Computed values

| Compound | Case | Functional | Remark | Result |
|---|---|---|---|---|
| uncharged 180° domain wall in a CuInP2S6-type monolayer of CuYP2S6 | started between two rows of mobile ions, two walls per 4 cells | PBEsol | not checked against measurements; the wall may be at a saddle, and functionals differ widely | domain wall formation energy (< 0 when stripe domains are lower in energy) -18.82 meV/Å; DW width, steepest-gradient estimate between rows 5.2 Å; peak polar displacement between the walls normalised to that of the uniformly polarised layer 1.04 |
| an uncharged 180° domain wall in an SnS-type monolayer of SnGeS2 (Ge and S above, Sn and S below) | started on a row with a lower metal, two walls per 6 cells | r2SCAN+rVV10 | not checked against measurements; the wall may be at a saddle, and functionals differ widely | domain wall formation energy (< 0 when stripe domains are lower in energy) 128.32 meV/Å; peak polar displacement between the walls normalised to that of the uniformly polarised layer 0.99 |
| uncharged 180° domain wall in an NbOI2-type monolayer of NbOClI (Cl above, I below) | started between two pairs of chains, two walls per 2 cells | r2SCAN+rVV10 | not checked against measurements; the wall may be at a saddle, and functionals differ widely | domain wall formation energy (< 0 when stripe domains are lower in energy) 0.00 meV/Å; peak polar displacement between the walls normalised to that of the uniformly polarised layer 0.99 |